First-principles data

When SnSi4C5 in R3m is calculated with PBEsol, the calculated band gap is 0.8 eV.

When SiC (P63mc) is measured, the band gap is 3.0 eV (6H, 300 K). We ran PBEsol on moissanite-6H (silicon carbide) and found that its calculated band gap is 1.9 eV.